## Zn2SrP2 (No. 139), copper dopant on a zinc site, 1/10 substitution
vdW-DF2 results
substitution energy E_sub: 0.4 eV

## Pd4Mg3Sb (No. 166), arsenic dopant on an antimony site, 1/4 substitution
DFT-HSE06 results
substitution energy E_sub: 0.6 eV

## 4H-SiC, germanium dopant on a silicon site (site 2 of 2), 1/16 substitution
DFT-PBEsol results
substitution energy E_sub: 1.3 eV

## ZnAgPd2 (No. 225), iron dopant on a palladium site, 1/16 substitution
DFT-r2SCAN results
substitution energy E_sub: 1.7 eV

## Bi2Ge3O9 (No. 176), silicon dopant on a germanium site, 1/6 substitution
DFT-r2SCAN results
substitution energy E_sub: -3.7 eV

## Ge5Si9C2 (Pm), Al substituting for Si (site 4 of 9), 1 in 18
PET-OMAD-S (machine-learned potential) results
substitution energy E_sub: 0.9 eV

## BaAu2GeTe4 (I222), Sn substituting for Ge, 1 in 4
GAM results
remark: doubtful: it includes the strain energy of another functional's geometry
substitution energy E_sub: -0.2 eV

## B3 AlSb, boron dopant on an aluminum site, 1/27 substitution
DFT-r2SCAN results
substitution energy E_sub: 2.2 eV

## SnPb5Te6 (No. 10), antimony dopant on a tellurium site (site 2 of 4), 1/12 substitution
DFT-PBEsol results
substitution energy E_sub: 1.0 eV

## Pt3NbCa2Ge4 (No. 21), silicon dopant on a germanium site (site 3 of 3), 1/12 substitution
DFT-HSE06 results
substitution energy E_sub: -0.2 eV

## Hg2Cd3MgTe6 (No. 156), silver dopant on a cadmium site (site 1 of 3), 1/9 substitution
DFT-HSE06 results
substitution energy E_sub: 1.6 eV

## CoSr2Ge2O7 (No. 113), gallium dopant on a cobalt site, 1/4 substitution
DFT-HSE06 results
remark: doubtful: it includes the strain energy of another functional's geometry
substitution energy E_sub: 1.3 eV

## TiB2 (No. 164), manganese dopant on a titanium site, 1/18 substitution
DFT-PBEsol results
substitution energy E_sub: 3.1 eV

## Sn2HfS6 (No. 164), bromine dopant on a sulfur site (site 1 of 3), 1/24 substitution
DFT (LDA) results
remark: doubtful: it includes the strain energy of another functional's geometry
substitution energy E_sub: -0.2 eV

## PdTiTe4 (No. 164), tin dopant on a titanium site, 1/4 substitution
DFT-HSE06 results
remark: doubtful: it includes the strain energy of another functional's geometry
substitution energy E_sub: 1.9 eV

## TaFe2Al (P4/mmm), Zn substituting for Al, 1 in 8
r2SCAN+rVV10 results
substitution energy E_sub: 1.5 eV